Cu at the Σ5 (210)[001] symmetric tilt grain boundary in fcc Rh, substituting for Rh, 3.1 solute atoms per nm² by r2SCAN -> shortest Cu-Rh distance 2.35 Å, Bader charge of the Cu solute 0.20 e, expansion normal to the boundary, relative to the clean one -0.09 Å